{"compound": "N2H4 on Rh(211) with 9.4 preadsorbed NH per nm²", "system": "1.07 nm² of surface per periodic cell", "method": "RPBE//rev-vdW-DF2", "remark": "the same calculation in rev-vdW-DF2 missed its lab check on clean surfaces", "energy of adsorption (negative = exothermic) [eV]": -0.04, "shift in adsorption energy vs. the clean surface (positive if weaker) [eV]": 0.90}
{"compound": "HNMe2 adsorbed on Si(111), with one H on each top Si atom", "system": "intact molecule, surface coverage 0.87 nm^-2", "method": "RPA@PBEsol//r2SCAN+rVV10", "remark": "not checked against measurements", "adsorption energy, defined as E(adsorbate/surface) − E(surface) − E(free adsorbate) [eV]": -0.19}